{"formula": "coherently strained 2 ML Au overlayer on Ru(0001)", "xc": "r²SCAN+rVV10", "remark": "the added element's arrangement is assumed", "work function [eV]": 5.34}
{"formula": "Cu(110) under 1.5% of biaxial tension", "xc": "r²SCAN+rVV10", "work function [eV]": 4.48}
{"formula": "Ir(111) with one in four surface atoms substituted by Zr", "xc": "RPBE", "remark": "the added element's arrangement is assumed", "work function [eV]": 4.52}